Formula	Space group	Method	Net moment [μB/atom]
As4 Ba2 Fe3 Ir1	Ibam	DFT-r2SCAN	0.0
C2 Mo3 Tc1	P2_1	DFT-r2SCAN	0.0
Co1 Li1 Te1	F-43m	DFT-r2SCAN	0.7
Cu2SiO4	I-42d	r²SCAN+U	0.0